Calculated properties

## α-cristobalite SiO2(101) slab terminated by 2.4 Me3SiO and 2.4 OH groups per nm² of surface, Cl atom (in Cl3Hf; bonded to Hf; one of 3 alike) of the adsorbed product of the step O-H* + HfCl4 → O-HfCl3* + HCl, surface concentration Γ = 0.61 nm⁻²
r2SCAN ΔSCF on r2SCAN+rVV10 geometries results
remark: its lab check passed, but had no case like this; one of several forms of this termination; the product may have lower forms
core-level Cl 2p3/2 binding energy (from the vacuum level of the adsorbate-free surface, calibrated to one measured line): 204.53 eV

## wurtzite AlN with Si on 18.8% of the cation sites and compensating vacancies on 6.25% of the cation sites, stress-free, one quasi-random Al36Si9N48 cell
r2SCAN+rVV10 results
remark: this method missed its lab check
optical permittivity perpendicular to c: 4.19
optical permittivity along c: 4.36

## aluminum antimonide, Cl_Sb defect
HSE06 results
remark: a charge may not be stable; spin-orbit coupling matters here, and is left out
transition level above valence band (0/-2): 1.52 eV
transition level below conduction band (0/-2): 0.24 eV

## beta-silicon nitride [P63/m, No. 176], Ge_Si defect, net magnetization 0 μB (q = 0), 1 μB (q = -1)
r2SCAN results
remark: one charge is never the lowest (negative U); from an extrapolated curve; such barriers missed their lab check, and real ones can be far lower
classical capture barrier from the configuration-coordinate curves (electron capture at charge 0): 0.30 eV
Marcus capture barrier (electron capture at charge 0): 0.32 eV
Marcus capture barrier (hole capture at charge -1): 2.24 eV

## zinc-blende Ge0.5Si0.5, Ta_Si defect, ordered supercell, defect charge +1, Ta displaced from the lattice site, akin to a vacancy–interstitial complex
r2SCAN + T-matrix results
remark: not checked against measurements; the real, disordered material conducts heat much less well
resonant phonon-scattering frequency: 1.9 THz

## free-standing (001) slab of tetragonal (P42/nmc) HfO2 with 8 cation layers, indices based on a 3.6 × 3.6 × 5.2 Å unit cell, bare surfaces
r2SCAN+rVV10 results
remark: not checked against measurements
surface energy (mean of both faces): 1.78 J/m2
energy relative to the bulk monoclinic (P21/c) phase: 480.3 meV per cation
energy of the crystal that it was cut from relative to the bulk monoclinic (P21/c) phase: 127.8 meV per cation
magnitude of the difference between its faces' vacuum levels: 0.00 eV

## amorphous InGaZnO4 of low density (4.75 g/cm³), In atom (neighbours O at 2.07, 2.09, 2.15, 2.16 and 2.25 Å; nearest metal Ga at 2.98 Å; 2.73 Å from the defect) at an O vacancy holding two H (charge +1; as two H on metals; the missing O was bonded to 1 In and 3 Zn; nearest metals Zn at 1.8 Å, In at 2.0 Å, Zn at 2.1 Å, Zn at 3.0 Å and Zn at 3.1 Å)
HSE06 on r2SCAN geometries results
remark: a learned potential made the glass; the structure isn't a minimum in HSE06; this form is never the stable one in HSE06
net s spin on the atom (in its PAW sphere): -0.002 electrons
net p spin on the atom (in its PAW sphere): -0.001 electrons
net d spin on the atom (in its PAW sphere): 0.001 electrons

## atomic S adsorbed on Ir(111), with a quarter layer of O in fcc hollows (2×2), coverage 0.98 per nm²
RPBE results
remark: not checked against measurements
adsorption energy (negative if bound): -4.25 eV

## amorphous indium gallium zinc oxide with an atomic ratio of In:Ga:Zn = 4:2:3, In atom (bonded to 5 O; 3.74 Å from the defect) at interstitial H (charge -1; as a hydroxyl; nearest metals Zn at 2.5 Å, In at 2.5 Å, In at 2.5 Å, In at 2.7 Å and Zn at 2.9 Å)
r2SCAN results
remark: such values missed their lab check, which had only other elements; a learned potential made the glass; it may ionize in a larger cell; metals trap two of the electrons, and in HSE06 such forms are almost never as stable as charge +1
quadrupole coupling C_Q of ¹¹⁵In: 227 MHz
field-gradient asymmetry η: 0.36

## unmodified TiN (100) surface, ordered monolayer of the phosphonic acid C4H11O3P (R-PO(OH)2 → RPO3* + H2, R = butyl), 2-molecule cell, 3.2 molecules/nm²
rev-vdW-DF2 results
remark: this kind of calculation missed its lab check
monolayer thickness (from the uncoated surface's top atom to the molecules', not counting H): 5.8 Å

## C54 TiSi2 [Fddd], interstitial He, in the lowest form on its migration path
r2SCAN results
remark: a rival form or path lies close; not checked against measurements
lowest principal value of the elastic dipole (positive if it expands the crystal): 8.0 eV
middle principal value of the elastic dipole (positive if it expands the crystal): 10.4 eV
highest principal value of the elastic dipole (positive if it expands the crystal): 13.0 eV

## gas-phase reaction AlMe2Cl(OMe2) → AlMe2Cl + Me2O
a collision-limit estimate on CCSD(T)//PBE0-D3(BJ) results
remark: not checked against measurements
log10 of an upper bound on the high-pressure rate constant in s⁻¹ (200 °C): 7.3
log10 of an upper bound on the high-pressure rate constant in s⁻¹ (300 °C): 9.2
log10 of an upper bound on the high-pressure rate constant in s⁻¹ (400 °C): 10.5